Computed values

* Mg2Co3Pt3C2 in P-4m2: r²SCAN magnetic moment 0.5 μB/atom
* orthorhombic Ni4Pt2FeCo in Pmmm, -0.8% biaxial strain in the (001) plane: PBE magnetic moment 1.0 μB/atom
* cubic FeCo3 in Pm-3m: PBE magnetic moment 1.9 μB/atom
* SrCaMn4O8 in Immm: r²SCAN magnetic moment 0.0 μB/atom
* monoclinic Cu2NiRu in Cm, -2% biaxial strain in the (100) plane: PBE magnetic moment 0.1 μB/atom
* rhombohedral CrCdSe2 in R3m, -2% uniaxial strain along [11-20]: PBEsol magnetic moment 1.0 μB/atom
* monoclinic RuCoNa2O4 in C2/m: r²SCAN magnetic moment 0.6 μB/atom
* orthorhombic Fe3Pd in Cmmm: PW91 magnetic moment 2.1 μB/atom
* EuSr3Ti4O12 in P4/mmm: PBE+U magnetic moment 0.3 μB/atom
* VZrHfSe6, sheet: HSE06 (remark: doubtful: the k-mesh, or the interpolation on it, may be too coarse) magnetic moment 0.2 μB/atom
* MnHfO3 in R3c, -0.75% biaxial strain in the (0001) plane: PBE magnetic moment 0.0 μB/atom
* wolframite-type WFeO4, +1.6% uniaxial strain along [001], other dimensions held: PBE magnetic moment 0.7 μB/atom
* rhombohedral CoNaCs2F6 in R-3m, +1% biaxial strain in the (0001) plane, other dimensions held: PBEsol magnetic moment 0.4 μB/atom
* trigonal Mn2SrAs2 in P-3m1, -2% biaxial strain in the (0001) plane: PBEsol (remark: not the ground state) magnetic moment 0.9 μB/atom
* GdHf2Ge2 in I4/mmm: LDA (VWN) magnetic moment 1.4 μB/atom
* La2CdMoO6 in R-3: PBE magnetic moment 0.2 μB/atom